{"formula": "Ca2Ni2Zn", "sg": "Immm", "case": "neutral Ni vacancy, 40-atom cell, from the pure elements", "xc": "DFT (PBEsol)", "ΔEf [eV]": 0.84}
{"formula": "Sr3AuIn3Ge2", "sg": "P31m", "case": "neutral Sr vacancy, 27-atom cell, from the pure elements", "xc": "DFT (PBEsol)", "ΔEf [eV]": 3.04}
{"formula": "tetragonal Co2GeMn", "sg": "P4/mmm, tetragonal", "case": "neutral vacancy on the Mn sublattice, vs. pure elements, 32 atoms/cell", "xc": "DFT (r2SCAN)", "ΔEf [eV]": 3.10}
{"formula": "monoclinic Al8Ni3", "sg": "C2/m, monoclinic", "case": "neutral vacancy on the Al sublattice (site 4 of 4), 33-atom supercell, Al-rich conditions", "xc": "DFT (PBEsol)", "ΔEf [eV]": 0.11}
{"formula": "orthorhombic CdPb2Te3", "sg": "Immm, orthorhombic", "case": "neutral Te-on-Pb antisite defect, vs. pure elements, 30 atoms/cell", "xc": "r²SCAN+rVV10", "remark": "doubtful: it includes the strain energy of another functional's geometry", "ΔEf [eV]": 2.00}
{"formula": "tetragonal Ag9GaZn2", "sg": "P4/mmm, tetragonal", "case": "neutral vacancy on the Zn sublattice, vs. pure elements, 24 atoms/cell", "xc": "hybrid DFT (HSE06)", "remark": "doubtful: it includes the strain energy of another functional's geometry", "ΔEf [eV]": 0.72}
{"formula": "orthorhombic Cu2PdSe4", "sg": "Imma, orthorhombic", "case": "neutral vacancy on the Pd sublattice, vs. pure elements, 28 atoms/cell", "xc": "PET-OMAD-S (machine-learned potential)", "ΔEf [eV]": 2.06}
{"formula": "trigonal CoNbTe2", "sg": "P3m1, trigonal", "case": "neutral Co-on-Nb antisite defect, vs. pure elements, 36 atoms/cell", "xc": "DFT (r2SCAN)", "remark": "doubtful: it includes the strain energy of another functional's geometry", "ΔEf [eV]": 2.01}
{"formula": "tetragonal In4Sn5", "sg": "I4/mmm, tetragonal", "case": "neutral vacancy on the In sublattice, 27-atom supercell, In-rich conditions", "xc": "BEEF-vdW", "remark": "doubtful: it includes the strain energy of another functional's geometry", "ΔEf [eV]": 0.17}
{"formula": "tetragonal AuRh3Y4", "sg": "P4/mmm, tetragonal", "case": "neutral vacancy on the Au sublattice, vs. pure elements, 32 atoms/cell", "xc": "r²SCAN+SOC", "remark": "doubtful: it includes the strain energy of another functional's geometry", "ΔEf [eV]": 1.93}
{"formula": "Ga2B5P6Sb", "sg": "R3m", "case": "neutral P vacancy (site 1 of 6), 42-atom cell, from the pure elements", "xc": "PET-MAD-S 1.6+D3(BJ) (machine-learned potential)", "remark": "doubtful: a label or description may not fit the structure that was computed", "ΔEf [eV]": 3.32}
{"formula": "trigonal C2HfNTi2", "sg": "P3m1, trigonal", "case": "neutral vacancy on the C sublattice (next to 6 Ti), vs. pure elements, 54 atoms/cell", "xc": "hybrid DFT (HSE06)", "remark": "doubtful: it includes the strain energy of another functional's geometry", "ΔEf [eV]": 1.21}
{"formula": "orthorhombic CaIrMg4", "sg": "Pmma, orthorhombic", "case": "neutral Ir-on-Mg antisite defect (site 1 of 3), vs. pure elements, 24 atoms/cell", "xc": "PET-OMat-S (machine-learned potential)", "ΔEf [eV]": 0.47}
{"formula": "monoclinic Al3C3Hf4Nb2", "sg": "C2/c, monoclinic", "case": "neutral interstitial C, vs. pure elements, 24 atoms/cell", "xc": "DFT (r2SCAN)", "remark": "doubtful: the cell, or its vacuum, may be too small for this result", "ΔEf [eV]": 1.08}
{"formula": "In3Al5P6Sb2", "sg": "Cm", "case": "neutral Cu interstitial, 48-atom cell, from the pure elements", "xc": "hybrid DFT (HSE06)", "remark": "doubtful: it includes the strain energy of another functional's geometry", "ΔEf [eV]": 1.43}
{"formula": "tetragonal Mg14ScY", "sg": "P4/mmm, tetragonal", "case": "neutral H in an interstitial position, vs. pure elements, 64 atoms/cell", "xc": "DFT (LDA)", "remark": "doubtful: it includes the strain energy of another functional's geometry", "ΔEf [eV]": -0.22}
{"formula": "quadruple perovskite CaCu3Mn4O12", "sg": "Im-3", "case": "neutral Cu vacancy, 40-atom cell, from the pure elements", "xc": "DFT (r2SCAN)", "remark": "doubtful: the cells may be in different spin or electronic states, so their differences needn't come from the stated change", "ΔEf [eV]": 2.10}
{"formula": "monoclinic Ga2HgSe2Te2", "sg": "C2, monoclinic", "case": "neutral Ar in an interstitial position, vs. pure elements, 35 atoms/cell", "xc": "PET-OMAD-S (machine-learned potential)", "ΔEf [eV]": 2.09}
{"formula": "orthorhombic AgAu4Pt", "sg": "Cmc2_1, orthorhombic", "case": "neutral Ag-on-Au antisite defect (next to 3 Ag, 7 Au and 2 Pt), vs. pure elements, 36 atoms/cell", "xc": "DFT (LDA)", "remark": "doubtful: it includes the strain energy of another functional's geometry", "ΔEf [eV]": -0.03}
{"formula": "orthorhombic AlCrSe3", "sg": "Cmc2_1, orthorhombic", "case": "neutral vacancy on the Al sublattice, vs. pure elements, 30 atoms/cell", "xc": "rVV10", "ΔEf [eV]": 3.54}
{"formula": "CdZn5S4Te2", "sg": "P3m1", "case": "neutral Te-on-Zn antisite (site 4 of 5), 36-atom cell, from the pure elements", "xc": "DFT (LDA)", "remark": "doubtful: it includes the strain energy of another functional's geometry", "ΔEf [eV]": 2.57}
{"formula": "orthorhombic Ga3NP2", "sg": "Imm2, orthorhombic", "case": "neutral vacancy on the Ga sublattice (next to 1 N), vs. pure elements, 30 atoms/cell", "xc": "DFT (r2SCAN)", "ΔEf [eV]": 4.39}
{"formula": "HfZr4NbN6", "sg": "P3m1", "case": "neutral Zr vacancy (site 3 of 4), 36-atom cell, from the pure elements", "xc": "SevenNet-0 (machine-learned potential)", "ΔEf [eV]": 2.33}
{"formula": "trigonal BaBiO6Rh", "sg": "P312, trigonal", "case": "neutral interstitial Bi, vs. pure elements, 27 atoms/cell", "xc": "vdW-DF2", "remark": "doubtful: it includes the strain energy of another functional's geometry", "ΔEf [eV]": 0.05}
{"formula": "In2Al", "sg": "Fddd", "case": "neutral In vacancy (13-fold site), 36-atom cell, In-rich", "xc": "hybrid DFT (HSE06)", "remark": "doubtful: it includes the strain energy of another functional's geometry", "ΔEf [eV]": 0.50}
{"formula": "triclinic As3S2SbSc6", "sg": "P-1, triclinic", "case": "neutral N in an interstitial position, vs. pure elements, 36 atoms/cell", "xc": "DFT (r2SCAN)", "ΔEf [eV]": 0.61}
{"formula": "tetragonal Ir5TaW4", "sg": "P4/mmm, tetragonal", "case": "neutral vacancy on the Ta sublattice, vs. pure elements, 40 atoms/cell", "xc": "PET-OMAD-S (machine-learned potential)", "ΔEf [eV]": 2.81}
{"formula": "hexagonal AlTi2", "sg": "P-62m, hexagonal", "case": "neutral vacancy on the Al sublattice, 36-atom supercell, Al-rich conditions", "xc": "r²SCAN+D3(BJ)", "ΔEf [eV]": 3.73}
{"formula": "monoclinic ordered Ta0.5Nb0.5P", "sg": "Pc, monoclinic", "case": "neutral Ta-on-P antisite defect (site 2 of 2), vs. pure elements, 32 atoms/cell", "xc": "DFT (PBEsol)", "ΔEf [eV]": 5.67}
{"formula": "orthorhombic CoPtRuV", "sg": "Pmmm, orthorhombic", "case": "neutral vacancy on the Pt sublattice, vs. pure elements, 32 atoms/cell", "xc": "BEEF-vdW", "remark": "doubtful: it includes the strain energy of another functional's geometry", "ΔEf [eV]": 2.91}
{"formula": "hexagonal BaGe2Ni3", "sg": "P6_3/mmc, hexagonal", "case": "neutral vacancy on the Ni sublattice (12-fold site), vs. pure elements, 36 atoms/cell", "xc": "DFT (PBEsol)", "ΔEf [eV]": 0.87}
{"formula": "tetragonal Ag4Cu", "sg": "I4/mmm, tetragonal", "case": "neutral Cu-on-Ag antisite defect (next to 8 Ag and 4 Cu), 25-atom supercell, Cu-rich conditions", "xc": "r²SCAN+SOC", "ΔEf [eV]": 0.29}